Computed values

CoO₆PdY₂ (P2₁/c)
functional: r2SCAN+U
net magnetic moment: 0.00 μB/atom

La4Ag2Au3 (C2/m)
functional: DFT (r2SCAN)
electrons per atom (filled shells, Au 5d): 9.5
band centre from the Fermi level (filled shells, Au 5d): -4.94 eV

AgRuZn (P4/nmm)
functional: DFT (r2SCAN)
mean Bader charge (Ru): -0.15 e
mean Bader charge (Ag): -0.11 e
mean Bader charge (Zn): 0.26 e

AlGe (Cm)
functional: DFT (r2SCAN)
nearest neighbours (Al–Ge): 2.49 Å

bismuth sulfochloride (Pnma)
functional: r2SCAN shifted to the HSE06 gap + spin-orbit coupling
refractive index at long wavelengths: 2.75
electronic permittivity: 7.58
refractive index at 589 nm: 3.19
birefringence at long wavelengths: 0.122
birefringence at 589 nm: 0.220
onset of direct absorption at 1 per μm: 2.14 eV

spinel sodium molybdate
functional: DFT (r2SCAN)
elastic constant (C11): 113 GPa
elastic constant (C12): 33.5 GPa
elastic constant (C44): 29.9 GPa

Eu3Ga8 (Immm)
functional: DFT (r2SCAN)
states at the Fermi level per eV per atom of its element (Eu 5d): 0.43
states at the Fermi level per eV per atom of its element (Eu 4f): 0.99
states at the Fermi level per eV per atom of its element (Ga 4s): 0.025
states at the Fermi level per eV per atom of its element (Ga 4p): 0.24

CdMgS₂ (I4₁/amd)
functional: DFT (r2SCAN)
nearest neighbours (Mg–S): 2.60 Å
nearest neighbours (Cd–S): 2.67 Å